Calculations on Ag2GeS3 (P21/c) with r2SCAN, Reuss's bound at 300 K yield a bulk modulus in the Reuss approximation at T = 300 K from the r2SCAN meta-GGA of 33.9 GPa.

With r2SCAN, Reuss's bound at 300 K, we obtain for CoNiSi4 (R-3m) a bulk modulus in the Reuss approximation at T = 300 K from the r2SCAN meta-GGA of 180.2 GPa.

With r2SCAN+rVV10, Reuss's bound at 300 K, we obtain for pyrochlore Hf2La2O7 a bulk modulus in the Reuss approximation at T = 300 K from the r2SCAN meta-GGA of 173.1 GPa.

Calculations on Ta2Si (I4/mcm) with r2SCAN, Reuss's bound at 300 K yield a bulk modulus in the Reuss approximation at T = 300 K from the r2SCAN meta-GGA of 223.9 GPa.

Calculations on SnZnCu2Se2S2 (C2) with r2SCAN, Reuss's bound at 300 K yield a bulk modulus in the Reuss approximation at T = 300 K from the r2SCAN meta-GGA of 67.1 GPa.

Calculations on AlFe3H (Pm-3m) with r2SCAN, Reuss's bound at 300 K yield a bulk modulus in the Reuss approximation at T = 300 K from the r2SCAN meta-GGA of 143.2 GPa.

Calculations on ScPdZn (Cmcm) with r2SCAN, Reuss's bound at 300 K yield a bulk modulus in the Reuss approximation at T = 300 K from the r2SCAN meta-GGA of 108.0 GPa.

Calculations on Mo2Zr2C3 (C2/m) with r2SCAN, Reuss's bound at 300 K yield a bulk modulus in the Reuss approximation at T = 300 K from the r2SCAN meta-GGA of 205.3 GPa.